DFT results

Li3Al2GaS6 in Cm was studied in PBEsol, where its speed of sound (shear waves, polycrystal) equals 2.384 km/s and its Debye temperature ΘD from the average sound velocity equals 309.5 K.

Within HISS, the (10-10) facet of wurtzite CdO (thickness t = 12.6 Å) (remark: doubtful: it includes the strain energy of another functional's geometry) is found to have an E_surf of 0.85 J m-2. When CdO (Fm-3m) is measured, the mean surface energy is 0.5 J/m² (rough surface enthalpy from heat of dissolution of powder, heat of solution calorimetry).

The (110) surface of Ni3Sn2Sb in Cmcm (5.9 Å film) was studied in HSE06, where its work function equals 4.41 eV.

The neutral magnesium vacancy (next to 4 Mg and 4 Pt) in Pt2Mg5 in P-1 (supercell size: 28 atoms) was studied in PBEsol, where its density of states N(E) averaged over approximately EF ± 0.4 eV equals 0.365 states/eV per atom.